| compound | case | method | remark | result |
|---|---|---|---|---|
| 8-formula-unit SrHfO3 perovskite supercell with 1 Ge substituted for Hf | R-3, relaxed at zero stress, pseudocubic axes a ≤ b ≤ c, monodomain, mechanically clamped response at 0 K | r2SCAN+rVV10 with PBEsol's Born charges and ε∞ | not checked against measurements; functionals give different space groups | permittivity between fields of ±1 MV/cm (along c) 31.0; polarization induced by 1 MV/cm (along c) 2.66 μC/cm²; energy density stored at 1 MV/cm (along c) 1.33 J/cm³ |
| perovskite SrTiO3 with 4 Sr replaced by Nd and 4 Ti by Al in a supercell of 8 formula units | single SQS cell, no applied stress, space group Cc, pseudocubic a ≤ b ≤ c, one domain, 0 K, clamped lattice | r2SCAN+rVV10 with PBEsol's Born charges and ε∞ | this method missed its lab check; omits the quantum motion that keeps real SrTiO3 non-polar | permittivity between fields of ±1 MV/cm (along a) 41.2; polarization induced by 1 MV/cm (along a, in the stiffer sense) 3.55 μC/cm²; energy density stored at 1 MV/cm (along a, in the stiffer sense) 1.75 J/cm³; polarization induced by 1 MV/cm (along a, in the softer sense) 3.57 μC/cm²; energy density stored at 1 MV/cm (along a, in the softer sense) 1.78 J/cm³ |
| rutile TiO2 with 1 Lu for Ti and 1 F for O in 16 formula units | lowest arrangement found, stress-free, space group Cm, the ideal rutile cell's axes a ≤ b, single domain at 0 K and fixed strain | PBEsol | the same calculation in r2SCAN+rVV10 missed its lab check; the rutile cell can't hold a distortion that may lower it; seems to include a switch that may be irreversible; the cell is polar, so this may be a frozen ferroelectric's response; undoped rutile TiO2 comes out much too soft | permittivity between fields of ±1 MV/cm (along c) 389; polarization induced by 1 MV/cm (along c, in the stiffer sense) 32.20 μC/cm²; energy density stored at 1 MV/cm (along c, in the stiffer sense) 6.90 J/cm³; polarization induced by 1 MV/cm (along c, in the softer sense) 36.52 μC/cm²; energy density stored at 1 MV/cm (along c, in the softer sense) 7.54 J/cm³ |
| anatase TiO2:P,Li (3 P and 1 Li at Ti sites, 16-formula-unit cell) | lowest-energy config. found, stress = 0, SG P1, ideal anatase axes, a ≤ b, single domain, const. strain, T = 0 K | PBEsol | the same calculation in r2SCAN+rVV10 missed its lab check | permittivity between fields of ±1 MV/cm (along a) 35.6; polarization induced by 1 MV/cm (along a, in the stiffer sense) 3.03 μC/cm²; energy density stored at 1 MV/cm (along a, in the stiffer sense) 1.49 J/cm³; polarization induced by 1 MV/cm (along a, in the softer sense) 3.09 μC/cm²; energy density stored at 1 MV/cm (along a, in the softer sense) 1.52 J/cm³ |
| rutile cell of 16 TiO2 formula units with 1 Ti replaced with Dy and 1 H inserted interstitially | lowest-energy configuration found, relaxed to zero stress, space group P1, ideal rutile axes with a ≤ b, single domain at 0 K and constant strain | LDA | the same calculation in r2SCAN+rVV10 missed its lab check; the rutile cell can't hold a distortion that may lower it; the cell is polar, so this may be a frozen ferroelectric's response; undoped rutile TiO2 comes out much too soft | permittivity between fields of ±1 MV/cm (along c) 223; polarization induced by 1 MV/cm (along c, in the stiffer sense) 15.47 μC/cm²; energy density stored at 1 MV/cm (along c, in the stiffer sense) 7.09 J/cm³; polarization induced by 1 MV/cm (along c, in the softer sense) 23.89 μC/cm²; energy density stored at 1 MV/cm (along c, in the softer sense) 10.80 J/cm³ |
| perovskite BaZrO3 with 2 Al for Zr and 1 O vacancy in 8 formula units | lowest arrangement found, stress-free, space group Amm2, pseudocubic axes a ≤ b ≤ c, single domain at 0 K and fixed strain | r2SCAN+rVV10 with PBEsol's Born charges and ε∞ | not checked against measurements; its symmetry isn't settled | permittivity between fields of ±1 MV/cm (along c) 43.5; polarization induced by 1 MV/cm (along c) 3.76 μC/cm²; energy density stored at 1 MV/cm (along c) 1.88 J/cm³ |
| Nd-substituted BaZrO3 perovskite (2 Nd replacing Ba, 1 Ba vacancy, 8-f.u. cell) | energetically lowest arrangement found, zero-stress geometry, Pmm2, pseudocubic a ≤ b ≤ c, monodomain at 0 K, strain-clamped | PBEsol | not checked against measurements; the cell is polar, so this may be a frozen ferroelectric's response | permittivity between fields of ±1 MV/cm (along c) 42.3; polarization induced by 1 MV/cm (along c) 3.66 μC/cm²; energy density stored at 1 MV/cm (along c) 1.85 J/cm³ |
| anatase TiO2:Gd,Ta (1 Gd and 1 Ta at Ti sites, 16-formula-unit cell) | lowest-energy config. found, stress = 0, SG P1, ideal anatase axes, a ≤ b, single domain, const. strain, T = 0 K | PBEsol | the same calculation in r2SCAN+rVV10 missed its lab check; seems to include a switch that may be irreversible; the cell is polar, so this may be a frozen ferroelectric's response | permittivity between fields of ±1 MV/cm (along b) 86.1; polarization induced by 1 MV/cm (along b, in the stiffer sense) 5.08 μC/cm²; energy density stored at 1 MV/cm (along b, in the stiffer sense) 2.51 J/cm³; polarization induced by 1 MV/cm (along b, in the softer sense) 9.99 μC/cm²; energy density stored at 1 MV/cm (along b, in the softer sense) 2.98 J/cm³ |